Calculated properties

rVV10 gives monoclinic PdTa2S6 (C2/m) a DOS within ~0.4 eV of EF of 0.130 states/eV per atom.

DFT-HSE06 gives Ti substituting for Cr in CrGa4 (R-3m) (1 in 5) a DOS within ~0.4 eV of EF of 0.246 states/eV per atom.

vdW-DF2 gives tetragonal Al3Ni2V (P4/mmm) a DOS within ~0.4 eV of EF of 0.558 states/eV per atom.

BEEF-vdW gives monoclinic Al6Co5Ru (C2/m) a DOS within ~0.4 eV of EF of 0.340 states/eV per atom.

DFT-PBEsol predicts that a substitutional cobalt impurity at the manganese site in tetragonal Mn2CuS4 (I41/amd) (substitution level 1/8) has a DOS within ~0.4 eV of EF of 0.467 states/eV per atom, an electron spin polarization in an energy window around EF of -48.30 %, a net magnetic moment of the simulation cell (spin only) of 17.77 μB and a largest atomic spin magnetic moment of 2.439 μB.

vdW-DF-C09 predicts that tetragonal InPt4Pd4 (I4/mmm) has a DOS within ~0.4 eV of EF of 1.034 states/eV per atom.

DFT-r2SCAN predicts that a neutral Ca vacancy in CaIn3 (P63/mmc) (24-atom cell) has a DOS within ~0.4 eV of EF of 0.510 states/eV per atom.

HSE06+D3(BJ) gives a substitutional arsenic impurity at the phosphorus site in rhombohedral Zr5P2S4 (R-3m) (substitution level 1/6) a DOS within ~0.4 eV of EF of 0.272 states/eV per atom.

DFT (LDA) gives hexagonal NbWS4 (P-6m2) a DOS within ~0.4 eV of EF of 0.378 states/eV per atom.

DFT-HSE06 gives Pd substituting for Si in ThSi2-type YSi2 (I41/amd) (1 in 20) a DOS within ~0.4 eV of EF of 0.354 states/eV per atom.

DFT-r2SCAN predicts that a substitutional cadmium impurity at the aluminum site in tetragonal AlPt2Co (P4/mmm) (substitution level 1/8) has a DOS within ~0.4 eV of EF of 0.442 states/eV per atom, an electron spin polarization in an energy window around EF of -52.10 %, a net magnetic moment of the simulation cell (spin only) of 16.58 μB and a largest atomic spin magnetic moment of 2.038 μB.

OFR2 gives V3FeGaSe8 (R3m) a DOS within ~0.4 eV of EF of 0.263 states/eV per atom, an electron spin polarization in an energy window around EF of 48.45 % and a largest atomic spin magnetic moment of 1.453 μB.